Crystal, Space group, Case, Theory, Remark, Result
LaClAt2, R3m, -, PET-MAD-S 1.6+D3(BJ) (machine-learned potential), -, C44 6.57 GPa; ν_H 0.272
CCuMn2, R-3m, -, PET-OMat-S (machine-learned potential), -, C44 63.19 GPa; ν_H 0.286; aggregate compressional wave velocity V_P 5.702 km/s; transverse elastic wave velocity in the polycrystal 3.119 km/s; Debye temperature from elastic constants 468.5 K
Ca4ZnO5, I4, -, MACE-MPA-0 (machine-learned potential), -, C44 68.15 GPa; ν_H 0.248; aggregate compressional wave velocity V_P 6.964 km/s; transverse elastic wave velocity in the polycrystal 4.032 km/s; Debye temperature from elastic constants 561.0 K
GePb4Sn, P3m1, -, PET-OMAD-S (machine-learned potential), -, C44 10.25 GPa; ν_H 0.358; aggregate compressional wave velocity V_P 2.449 km/s; transverse elastic wave velocity in the polycrystal 1.150 km/s; Debye temperature from elastic constants 115.8 K
K2ZnH4, I4/mmm, -, SevenNet-0 (machine-learned potential), -, C44 19.40 GPa; ν_H 0.259; aggregate compressional wave velocity V_P 4.394 km/s; transverse elastic wave velocity in the polycrystal 2.507 km/s; Debye temperature from elastic constants 339.6 K
CuMnSb2Y, I-4m2, -, SevenNet-0 (machine-learned potential), not the ground state, C44 5.01 GPa; ν_H 0.435; aggregate compressional wave velocity V_P 3.253 km/s; transverse elastic wave velocity in the polycrystal 1.099 km/s; Debye temperature from elastic constants 134.2 K
C2CrMo3N2, P-6m2, -, MACE-MPA-0 (machine-learned potential), -, C44 132.0 GPa; ν_H 0.329; aggregate compressional wave velocity V_P 8.402 km/s; transverse elastic wave velocity in the polycrystal 4.244 km/s; Debye temperature from elastic constants 661.6 K
MoNb2Pt, P4/mmm, -, PET-MAD-S 1.6 (machine-learned potential), -, C44 56.69 GPa; ν_H 0.352; aggregate compressional wave velocity V_P 4.743 km/s; transverse elastic wave velocity in the polycrystal 2.265 km/s; Debye temperature from elastic constants 296.7 K
KSbTe2, R3m, in the unit cell of RbSbTe2, PET-OMat-S (machine-learned potential), -, C44 9.03 GPa; ν_H 0.271; aggregate compressional wave velocity V_P 2.774 km/s; transverse elastic wave velocity in the polycrystal 1.554 km/s; Debye temperature from elastic constants 152.4 K
Ni3Sb, I4/mmm, -, PET-OMat-S (machine-learned potential), -, C44 60.54 GPa; ν_H 0.377; aggregate compressional wave velocity V_P 4.829 km/s; transverse elastic wave velocity in the polycrystal 2.147 km/s; Debye temperature from elastic constants 307.7 K
AlReV2, P42/mmc, -, PET-OMat-S (machine-learned potential), -, C44 79.74 GPa; ν_H 0.301; aggregate compressional wave velocity V_P 5.875 km/s; transverse elastic wave velocity in the polycrystal 3.137 km/s; Debye temperature from elastic constants 432.7 K
Al5As3In3Sb5, R3m, in the unit cell of Ga3Al5As3Sb5, DFT (PBEsol), -, C44 22.78 GPa; ν_H 0.347; aggregate compressional wave velocity V_P 4.535 km/s; transverse elastic wave velocity in the polycrystal 2.197 km/s; Debye temperature from elastic constants 246.2 K